| Compound | Symmetry | Method | Remark | Result |
|---|---|---|---|---|
| SrHAsO₄·H₂O | Pbca | DFT (r2SCAN) | - | elastic constant C11 95.0 GPa; elastic constant C12 47.2 GPa; elastic constant C13 30.7 GPa; elastic constant C22 106 GPa; elastic constant C23 40.1 GPa; elastic constant C33 78.8 GPa |
| LiYCr2O8 | I-4m2 | DFT (r2SCAN) | - | elastic constant C11 147 GPa; elastic constant C12 33.9 GPa; elastic constant C13 54.9 GPa; elastic constant C33 208 GPa; elastic constant C44 28.9 GPa; elastic constant C66 12.4 GPa |
| aluminum monotelluride | Fmm2 | r2SCAN+rVV10 | elastically unstable | elastic constant C11 76.4 GPa; elastic constant C12 10.8 GPa; elastic constant C13 20.1 GPa; elastic constant C22 26.7 GPa; elastic constant C23 3.8 GPa; elastic constant C33 74.7 GPa |
| SrPt₂O₄ | I4₁/a | DFT (r2SCAN) | - | elastic constant C11 122 GPa; elastic constant C12 97.9 GPa; elastic constant C13 80.2 GPa; elastic constant C33 270 GPa; elastic constant C44 62.2 GPa; elastic constant C66 60.2 GPa |
| SrMg₃Ga | P2₁/m | DFT (r2SCAN) | - | elastic constant C44 38.5 GPa; elastic constant C55 18.5 GPa; elastic constant C66 29.9 GPa; elastic constant C15 2.6 GPa; elastic constant C25 -0.4 GPa; elastic constant C35 -4.6 GPa |
| Zn₂Mn₃O₈ | Pmn2₁ | r2SCAN+U | - | elastic constant C44 29.2 GPa; elastic constant C55 41.5 GPa; elastic constant C66 109 GPa |
| Sc₄Pt₂Ga | R-3m | DFT (r2SCAN) | - | elastic constant C11 158 GPa; elastic constant C12 96.5 GPa; elastic constant C13 77.3 GPa; elastic constant C33 153 GPa; elastic constant C44 49.6 GPa; elastic constant C14 -0.2 GPa |
| NiRhAuSn | F-43m | DFT (r2SCAN) | elastically unstable | elastic constant C11 148 GPa; elastic constant C12 194 GPa; elastic constant C44 59.6 GPa |
| Bi₂CoPdO₆ | P2₁/c | r2SCAN+U | - | elastic constant C11 164 GPa; elastic constant C12 80.2 GPa; elastic constant C13 54.9 GPa; elastic constant C22 175 GPa; elastic constant C23 94.7 GPa; elastic constant C33 175 GPa |
| NbZnAl | Imma | DFT (r2SCAN) | - | elastic constant C11 325 GPa; elastic constant C12 80.2 GPa; elastic constant C13 81.3 GPa; elastic constant C22 313 GPa; elastic constant C23 60.6 GPa; elastic constant C33 324 GPa |
| C12H12CuN12 | C2/c | r2SCAN+rVV10 | - | elastic constant C44 6.1 GPa; elastic constant C55 12.0 GPa; elastic constant C66 5.4 GPa; elastic constant C15 -9.6 GPa; elastic constant C25 -2.9 GPa; elastic constant C35 -2.2 GPa |
| Nb₂Mn₃Sn | P6₃/mmc | DFT (r2SCAN) | - | elastic constant C11 235 GPa; elastic constant C12 57.6 GPa; elastic constant C13 64.6 GPa; elastic constant C33 246 GPa; elastic constant C44 73.0 GPa |
| ZnGa₂GeN₄ | I-42m | DFT (r2SCAN) | - | elastic constant C11 278 GPa; elastic constant C12 146 GPa; elastic constant C13 152 GPa; elastic constant C33 275 GPa; elastic constant C44 156 GPa; elastic constant C66 151 GPa |
| BaLaPd₁₀ | Pmmm | DFT (r2SCAN) | - | elastic constant C11 199 GPa; elastic constant C12 96.3 GPa; elastic constant C13 91.0 GPa; elastic constant C22 168 GPa; elastic constant C23 94.9 GPa; elastic constant C33 168 GPa |
| orthorhombic cesium aluminum hydride | - | DFT (r2SCAN) | - | elastic constant C44 2.8 GPa; elastic constant C55 5.3 GPa; elastic constant C66 7.8 GPa |
| C₅H₁₆N₂O₁₁S₂U | P-1 | r2SCAN+rVV10 | - | elastic constant C45 2.5 GPa; elastic constant C46 -2.0 GPa; elastic constant C56 -0.3 GPa |
| HfV₂Mo | Immm | DFT (r2SCAN) | - | elastic constant C11 206 GPa; elastic constant C12 68.5 GPa; elastic constant C13 88.3 GPa; elastic constant C22 221 GPa; elastic constant C23 92.9 GPa; elastic constant C33 223 GPa |
| Sr₂MgGa | P4/mmm | DFT (r2SCAN) | - | elastic constant C11 41.1 GPa; elastic constant C12 18.5 GPa; elastic constant C13 19.8 GPa; elastic constant C33 34.6 GPa; elastic constant C44 28.1 GPa; elastic constant C66 20.2 GPa |
| Cd₂(C₄O₄)(OH)₂ | Pbca | r2SCAN+rVV10 | - | elastic constant C11 80.0 GPa; elastic constant C12 51.2 GPa; elastic constant C13 42.9 GPa; elastic constant C22 99.5 GPa; elastic constant C23 53.1 GPa; elastic constant C33 63.0 GPa |
| Pt₂Ga₃ | P-3m1 | DFT (r2SCAN) | - | elastic constant C11 201 GPa; elastic constant C12 115 GPa; elastic constant C13 129 GPa; elastic constant C33 224 GPa; elastic constant C44 51.1 GPa; elastic constant C14 -3.8 GPa |
| CsCl-type LuPd | Pm-3m | DFT (r2SCAN) | - | elastic constant C11 162 GPa; elastic constant C12 84.4 GPa; elastic constant C44 40.0 GPa |
| PdIn3 | Cmcm | DFT (r2SCAN) | - | elastic constant C11 81.4 GPa; elastic constant C12 67.2 GPa; elastic constant C13 63.7 GPa; elastic constant C22 122 GPa; elastic constant C23 51.3 GPa; elastic constant C33 106 GPa |
| Cu₂HgSnSe₃S | Cm | DFT (r2SCAN) | - | elastic constant C11 97.7 GPa; elastic constant C12 34.2 GPa; elastic constant C13 53.9 GPa; elastic constant C22 102 GPa; elastic constant C23 53.3 GPa; elastic constant C33 79.8 GPa |
| MnPdO₄ | C2/m | r2SCAN+U+rVV10 | - | elastic constant C46 -46.3 GPa |
| NiRh₂Te₄ | C2/m | DFT (r2SCAN) | - | elastic constant C11 117 GPa; elastic constant C12 40.0 GPa; elastic constant C13 45.5 GPa; elastic constant C22 153 GPa; elastic constant C23 74.0 GPa; elastic constant C33 116 GPa |
| Ba₂CrMoO₆ | I4/mmm | r2SCAN+U | - | elastic constant C11 310 GPa; elastic constant C12 87.5 GPa; elastic constant C13 101 GPa; elastic constant C33 325 GPa; elastic constant C44 97.3 GPa; elastic constant C66 98.3 GPa |
| Gd₃Sn₇ | Cmmm | DFT (r2SCAN) | - | elastic constant C11 109 GPa; elastic constant C12 36.9 GPa; elastic constant C13 57.2 GPa; elastic constant C22 88.0 GPa; elastic constant C23 38.9 GPa; elastic constant C33 99.5 GPa |
| ErOsB₄ | Pbam | DFT (r2SCAN) | - | elastic constant C11 527 GPa; elastic constant C12 119 GPa; elastic constant C13 121 GPa; elastic constant C22 526 GPa; elastic constant C23 122 GPa; elastic constant C33 482 GPa |
| CsNiI₃ | P6₃/mmc | r2SCAN+U+rVV10 | - | elastic constant C11 31.9 GPa; elastic constant C12 10.6 GPa; elastic constant C13 6.1 GPa; elastic constant C33 43.2 GPa; elastic constant C44 3.1 GPa |
| C₁₆H₁₅CdClN₂O₂S | P-1 | r2SCAN+rVV10 | - | elastic constant C24 0.0 GPa; elastic constant C25 1.6 GPa; elastic constant C26 -5.9 GPa; elastic constant C34 3.4 GPa; elastic constant C35 3.4 GPa; elastic constant C36 1.7 GPa |
| MgNiF₄ | Cmmm | r2SCAN+U | - | elastic constant C11 236 GPa; elastic constant C12 23.4 GPa; elastic constant C13 75.2 GPa; elastic constant C22 218 GPa; elastic constant C23 84.7 GPa; elastic constant C33 213 GPa |
| FePt₃ | I4/mmm | DFT (r2SCAN) | - | elastic constant C11 306 GPa; elastic constant C12 220 GPa; elastic constant C13 200 GPa; elastic constant C33 332 GPa; elastic constant C44 103 GPa; elastic constant C66 119 GPa |